Calculated properties

At the rev-vdW-DF2 level, a tetragonal C$_{2}$CaRhRu(100) slab in I$\bar{4}$m2, #119 (7.4 Å slab) shows a work function Φ of 4.81 eV.